{"compound": "elemental silicon (Si)", "system": "Mn at a substitutional site, charge 0, spin 3/2, about C3v symmetry, nucleus: Si with 4 Si at 2.33 to 2.36 Å, 3.96 Å from the atom with the most spin, mean of 3 alike", "method": "PBEsol on HSE06 geometries", "remark": "may be spin-contaminated; the isotropic part lacks core polarization", "Fermi-contact hyperfine coupling a for silicon-29 [MHz]": -8.49, "silicon-29 dipolar hyperfine coupling constant (A∥ − A_iso)/2 [MHz]": -1.09}
{"compound": "tetragonal (P42/nmc) ZrO2 with Y on 6.25% of the cation sites and compensating vacancies on 1.56% of the O sites, with the dopants filling adjacent cation planes in turn, normal to the polar phase's b axis", "system": "stress-free, Zr30Y2O63 cell", "method": "r2SCAN+rVV10", "remark": "this method missed its lab check", "εr^S (static, mean)": 42.3, "minimum principal value of the static relative permittivity tensor at fixed strain": 20.6, "intermediate principal static dielectric constant at constant strain": 52.8, "largest principal static dielectric constant at fixed strain": 53.5}
{"compound": "InF3(01-12)", "system": "reaction InI2* + F* + SiI4(g) → InI3* + SiFI3(g) at a top In atom (originally bonded to 6 F), 1.17 nm² cell", "method": "ωB97M-V//r2SCAN+rVV10", "remark": "not checked against measurements; a state may be metastable", "energy change on ligand uptake [eV]": -0.52}
{"compound": "NF3 adsorbed on α-cristobalite SiO2(101) with 4.9 × 10¹⁴ single silanols per cm²", "system": "coverage 0.61 per nm², intact", "method": "HSE06-D3//r2SCAN+rVV10", "remark": "the same calculation in r2SCAN+rVV10 missed its lab check", "E_slab+ads − E_slab − E_ads,free [eV]": -0.16}